DFT results

According to MACE-MPA-0+D3(BJ) (machine-learned potential), a sheet of Ga4TeSe3 (Cm) (1 layer) has a cleaving energy of 0.3 J m⁻².
At the PBE level, a (001)-oriented surface of silicon (Si) (5.4 Å film with H-terminated surfaces) shows an EA of 3.3 eV.
At the PBE+D3(BJ) level, a 2D sheet of VSnS4 (vanadium tin sulfide) (C2/m) (1 ML) shows a magnetization M of 0.1 μ_B/atom.
According to r²SCAN, B substituting for C (next to 6 Zr) in Zr3TiC4 (Pm-3m) (1 in 16) has a lattice parameter a of 4.645 Å, a ⟨dNN⟩ (dopant site, 6-fold coordination) of 2.355 Å and a relative change in volume per atom of 0.673 %.
At the HSEsol level, a (100)-oriented surface of Sr2TiSnO6 (strontium titanium tin oxide) (I4/m) (5.6 Å slab) shows an ionization energy of 6.5 eV.
According to WC, PbSb2O6-type SrSb2O6 (P-31m) has a bulk modulus K of 98 GPa.
At the PBEsol level, MgCdTi2O6 (R3) shows a hole effective mass (harmonic mean over directions) of 1.933 m_e, a maximum zone-centre vibrational frequency of the computational cell of 775.6 1/cm and a mixing energy relative to CdTiO3 and MgTiO3 in the R3c structure of 11.59 meV atom⁻¹.
According to PBEsol, a neutral Al-on-Rh antisite in Rh-Al compound RhAl3 (Pm-3m) (supercell of 32 atoms) has a mean density of states in a window of roughly ±0.4 eV centred on EF of 0.326 states/eV per atom.
According to PBE, a neutral Ni vacancy in PdNiGe (P4/nmm) (24-atom cell, from the pure elements) has a ΔEf of 0.9 eV.
At the rVV10 level, Zr5GaSn3 (P63/mcm) (remark: doubtful: it includes the strain energy of another functional's geometry) shows a formation energy from the elements of -0.6 eV/atom.
According to PBE+D3(BJ), silicon carbide (SiC) (P3m1) has a calculated width of the largest electronic gap close to EF of 1.737 eV and a calculated energy gap between occupied and unoccupied states of 1.737 eV. In experiments on SiC (6H, P63mc), the band gap is 3.02 eV.
According to LDA, Al-site Hg in LaYAl2O6 (lanthanum yttrium aluminum oxide) (R32) (1 in every 8 substituted) has a calculated width of the largest electronic gap close to EF of 3.730 eV and a calculated energy gap between occupied and unoccupied states of 0.000 eV.
According to r²SCAN, a Ge1 Si1(001) slab (C2/m) (6.7 Å film with H-terminated surfaces) has an ionization energy of 5.2 eV.
At the r2SCAN+rVV10 level, a rutile-type osmium dioxide(100) slab (8.9 Å slab) (remark: doubtful: it includes the strain energy of another functional's geometry) shows a γ_surf of 2.4 J m⁻².
At the r2SCAN+SOC level, Si-site As (next to 2 Si, 4 Ti and 2 Zr) in ZrTi3Si8 (zirconium titanium silicide) (Amm2) (1 in every 24 substituted) shows a mean density of states in a window of roughly ±0.4 eV centred on EF of 0.301 states/eV per atom.
According to SCAN, S-site Te in Pd2 S1 Se3 (P2_1) (1 in every 4 substituted) (remark: doubtful: it includes the strain energy of another functional's geometry) has a ΔE_sub of 0.2 eV.